Calculated properties

[r2SCAN meta-GGA] InPd6Ti in P4/mmm, tetragonal, (101) surface plane, PdIn termination above 2 Pd: work function = 4.24 eV
[r2SCAN meta-GGA] TaH in Cccm, orthorhombic, (110) surface plane, TaH2 termination above Ta: work function = 3.90 eV